First-principles data

| Crystal | Symmetry | Theory | Result | observed |
|---|---|---|---|---|
| zinc-blende GaN | F-43m | GGA-PBEsol | mass density 6.109 g/cm³; average nearest-neighbour interatomic distance 1.948 Å; a-axis lattice constant 4.499 Å; average Ga-site bond length (4 nearest neighbors) 1.948 Å | density = 6.095 g/cm³ (zincblende), a = 4.504 Å (zincblende) |
| PbSnTi2O6 | P4/mmm, No. 123 | GGA-PBEsol | mass density 7.181 g/cm³; average nearest-neighbour interatomic distance 2.114 Å; a-axis lattice constant 3.912 Å; c-axis lattice parameter 7.823 Å; average Ti-site bond length (6 nearest neighbors) 1.956 Å | - |